First-principles data

amorphous Ga-Zn oxide (Ga:Zn = 1:1), O atom (bonded to 2 Ga and 2 Zn at 1.85 to 2.15 Å) (the higher in coupling of 2 such), defect-free, quenched sample 3; DFT (r2SCAN) (remark: such values missed their lab check; a learned potential made the glass); quadrupole coupling C_Q of ¹⁷O: 2.30 MHz; field-gradient asymmetry η: 0.87
short-circuited Mo(110)/wurtzite Al₀.₆₇Sc₀.₃₃N(0001)/Mo(110) capacitor, 8 cation planes thick, ordered alloy with zigzag chains of the rarer cation, bcc Mo strained to fit the film, abrupt single-domain model, with 1/3 N added for each outermost cation at its top interface, polarized away from the top interface, at the interface that the polarization points toward; r2SCAN+rVV10 (remark: not checked against measurements; an electrode reconstructed); areal density of contacts from the film's Sc to the electrode's Mo: 18.1 per nm²; shortest length of contacts from the film's Sc to the electrode's Mo: 2.77 Å; mean length of contacts from the film's Sc to the electrode's Mo: 3.49 Å
amorphous In-Zn-O with In:Zn = 1:5, O atom (bonded to 4 Zn; 2.98 Å from the defect) at interstitial H (charge +1; as a hydroxyl; nearest metals Zn at 2.2 Å, Zn at 2.4 Å, Zn at 2.4 Å, Zn at 2.7 Å and In at 2.7 Å); DFT (r2SCAN) (remark: not checked against measurements; a learned potential made the glass; includes a lasting rearrangement of the glass; without the cell's charged background, about 0.2 eV higher per unit of positive charge; with the core hole its sign may differ); initial-state O 1s binding-energy shift (relative to its element's mean in the defect-free film): 0.36 eV; initial-state O 1s binding-energy shift (relative to the same atom without the defect): 0.31 eV
an intermediate of the gas-phase ligand exchange Ti(CH3)2Br2 + Al(CH3)3 → Ti(CH3)3Br + Al(CH3)2Br, singlet, with both the old and the new bonds; ωB97X-D3(BJ); entropy at 298 K and 1 bar relative to the separated reactants: -194.4 J/(mol K); Ti-Al distance (additional bond between the two reactants): 2.76 Å; Ti-Al Mayer bond order (additional bond between the two reactants): 0.18; Ti-C distance (additional bond between the two reactants): 2.90 Å; Ti-C Mayer bond order (additional bond between the two reactants): 0.15; total Hirshfeld charge on the first reactant's atoms: -0.03 e
w-AlN, substitutional gold on the aluminum site, charge +2, spin 1, about C3v symmetry, nucleus: Al with 4 N at 1.87 to 1.96 Å, 3.11 Å from the atom with the most spin, mean of 3 alike; PBEsol on HSE06 geometries; quadrupole coupling eQVzz/h of ²⁷Al: 5.71 MHz; net spin on the atom (in its Voronoi cell): 0.003 electrons
ordered Ga₀.₇₅Al₀.₂₅P in P4̄3m, substitutional cobalt on the gallium site, atomically ordered alloy; hybrid DFT (HSE06) (remark: this method missed its lab check on levels); emission width at 300 K (electron capture at charge 0): 0.24 eV
amorphous Ga-Zn oxide (Ga:Zn = 2:1), Ga atom (neighbours O at 1.89, 1.91, 1.92, 1.99 and 2.10 Å; nearest metal Zn at 2.73 Å; 3.94 Å from the defect) at an O vacancy (charge +2; the missing O was bonded to 2 Ga and 1 Zn; nearest metals Ga at 1.9 Å, Ga at 2.0 Å, Zn at 2.0 Å, Zn at 3.2 Å and Ga at 3.3 Å); DFT (r2SCAN) (remark: not checked against measurements; a learned potential made the glass; includes a lasting rearrangement of the glass; without the cell's charged background, about 0.2 eV higher per unit of positive charge; with the core hole its sign may differ); initial-state Ga 1s binding-energy shift (relative to its element's mean in the defect-free film): 0.24 eV; initial-state Ga 1s binding-energy shift (relative to the same atom without the defect): 0.34 eV
TaC in Fm3̄m, interstitial iridium (Irᵢ) diffusion; DFT (r2SCAN); Bader charge of Ir (in the lowest state): -1.26 e; magnetic moment of Ir (in the lowest state): 0 μB; relaxation volume (in the lowest state): 23.9 Å³; shortest Ir-C distance (in the lowest state): 2.00 Å; shortest Ir-Ta distance (in the lowest state): 2.43 Å